Simulation summary

| Crystal | Symmetry | Method | Mean shortest distance from N to any other atom [Å] |
|---|---|---|---|
| Ga2In3N2Sb3 | C2, no. 5 | DFT (r2SCAN) | 1.952 |